DFT results

compound	system	method	remark	Bader charge of Hf (ground state) [e]	Bader charge of Hf (with the core hole, counting its charge) [e]
surface-fluorinated (-111)-oriented monoclinic HfO2 (fluorine areal density 18.3 nm⁻²)	surface Hf atom (bonded to 4 F and 4 O; 2.2 Å below the adsorbate-free surface's top heavy atom) beside intact adsorbed PH3, at a coverage of 0.76/nm²	r2SCAN on r2SCAN+rVV10 geometries	the surface is metastable, as it has a lower form; a bond of the surface opens	2.73	2.92